trigonal Cu$_{2}$GeS$_{4}$Sr (space group P3$_{1}$21) by DFT (r2SCAN) -> bulk modulus 65 GPa
monoclinic BiCu$_{2}$S$_{4}$Sb (space group P2$_{1}$/c) by r²SCAN+rVV10 -> bulk modulus 60 GPa
triclinic Fe$_{11}$O$_{32}$P$_{8}$Ti (space group P$\bar{1}$) by r²SCAN+U -> bulk modulus 100 GPa
orthorhombic MgPt$_{3}$Cu$_{2}$ intermetallic (space group Cmmm) by DFT (r2SCAN) -> bulk modulus 185 GPa
tetragonal Ta$_{3}$Ni$_{4}$Pt$_{2}$ intermetallic (space group I4/mmm) by DFT (r2SCAN) -> bulk modulus 241 GPa
cubic cobalt scandium aluminum oxide (Co$_{2}$Sc$_{3}$AlO$_{8}$) (space group P4$_{3}$32) by r²SCAN+U -> bulk modulus 174 GPa
Ca3HfSi2O9 (space group P21/c) by DFT (r2SCAN) -> bulk modulus 115 GPa
tetragonal CPSiThV$_{2}$ (space group P4/mmm) by DFT (r2SCAN) -> bulk modulus 179 GPa
MgSc8In22TcS48 (space group R3) by DFT (r2SCAN) -> bulk modulus 84 GPa
ZnTa2O6 (space group R3) by DFT (r2SCAN) -> bulk modulus 157 GPa
cubic Co$_{7}$IrPt$_{24}$ intermetallic (space group Pm$\bar{3}$m) by DFT (r2SCAN) -> bulk modulus 250 GPa
Ru8Al3Ge4Si3 (space group P4mm) by DFT (r2SCAN) -> bulk modulus 212 GPa